Simulation summary

Within rSCAN, L10 CoPt (spins antiparallel between neighbouring (100) planes) (remark: doubtful: it includes the strain energy of another functional's geometry) is found to have an energy relative to the ferromagnetic start of 63.38 meV per Co atom.